Calculated properties

| Crystal | Space group | Method | Fermi energy range ΔE_F between the two doping limits [eV] |
|---|---|---|---|
| α-As2Se3 | - | derived from HSE06, and from the study of doping limits (r2SCAN+rVV10, against HSE06's band edges) | 1.84 |
| AgMg2InS4 | Pmn2_1, orthorhombic | derived from HSE06, and from the study of doping limits (r2SCAN, against HSE06's band edges) | 1.28 |
| Cd2Al6Te11 | C2 | derived from HSE06, and from the study of doping limits (r2SCAN+rVV10, against HSE06's band edges) | 0.79 |
| Li3Ga3SiTe4Se4 | P2, monoclinic | derived from HSE06, and from the study of doping limits (r2SCAN+rVV10, against HSE06's band edges) | 0.72 |